First-principles data

Formula	Symmetry	Case	experimental value	Method	Remark	Computed smallest direct gap [eV]
Sr₃As₄	Fdd2, orthorhombic	(010) facet, 8.9 Å thick film	-	r2SCAN	-	0.984
ordered ZnS₀.₄Se₀.₄Te₀.₂	Imm2, orthorhombic	(100) facet, 6.0 Å thick film	-	HSE03	-	2.232
ordered AlP₀.₅As₀.₂₅Sb₀.₂₅	R3m, rhombohedral	-	-	revPBE	-	0.710
ZrSiSe	P4/nmm	(100) surface, 7.2 Å film	-	PBEsol	doubtful: the gap is so narrow that the bands may be crossed or inverted	0.116
ordered Sn₀.₂₅Si₀.₇₅	Fmm2, orthorhombic	(010) facet, d_slab = 9.7 Å, hydrogen termination	-	HSE06@PBE	-	1.534
SnO2	P-3m1	sheet, 1 layer	bulk SnO2 (tetragonal, P42/mnm): band gap 3.54 eV (300 K)	r2SCAN+D3(BJ)	-	3.702
alpha-copper indium selenide	-	(110) facet, 6.1 Å thick film	bulk CuInSe2 (chalcopyrite, I-42d): band gap 1.04 eV	HSE06	-	1.858
α-quartz germanium(IV) oxide	-	-	band gap 6.6 eV (hexagonal, quartz type)	PBE0@PBE	-	5.875
ordered GaSe₀.₅S₀.₅	C2/m, monoclinic	2D sheet, 1L nanosheet	-	HSE06@PBE	-	3.142
Sn3ZnO4	Amm2	-	-	HSE06@PBE	-	2.663
HfTiS4	P2/m	-	-	HSEsol	doubtful: the step to a band edge, which was taken from another method's bands, may not hold here	0.977
SnGe₂Te₃	Cm, monoclinic	(010) facet, 6.5 Å thick film	-	HSE06	-	1.083
stannic sulfide	Fd3̄m, cubic	(001) facet, 10.6 Å thick film	bulk SnS2 (CdI2 type, P-3m1): smallest direct gap 2.88 eV (single crystal, forbidden direct transitions, optical absorption)	HSE06@PBE	-	1.739
indium pyrosilicate	C2/m, monoclinic	(110) facet, 10.3 Å thick film	-	HSE06@PBE	-	4.578
Li₂HCl	R3̄m, rhombohedral	(101̄0) facet, 3.8 Å thick film	-	HSE06@PBE	-	4.697
ZrSiC₂	P6₃mc, hexagonal	(112̄0) facet, 8.4 Å thick film	-	HSE06@PBE	-	1.083
zinc-blende ZnSe	F-43m	-	band gap 2.7 eV (p-type)	GLLB-SC	-	2.363
HgZnS2	P3m1	(11-20) surface, 4.0 Å film	-	PBE	-	2.166
3R-moly disulfide	R3m, rhombohedral	2D sheet, 3 ML	-	HSE06@PBE	doubtful: the step to a band edge, which was taken from another method's bands, may not hold here	2.280
ordered In₀.₆Ga₀.₄P₀.₈As₀.₂	R3m, rhombohedral	(112̄0) facet, 4.1 Å thick film	-	PBE	-	1.951
BiSbSeTe₂	C2/m, monoclinic	-	-	HSE06	-	0.421
TiSiC₂	R3m, rhombohedral	-	-	PW91	-	1.392
LaYO2I2	Imma	-	-	r2SCAN+D3(BJ)	-	4.100
ordered Sn₀.₇₅Ge₀.₂₅Se₂	P3̄m1, trigonal	-	-	r2SCAN+rVV10	-	0.613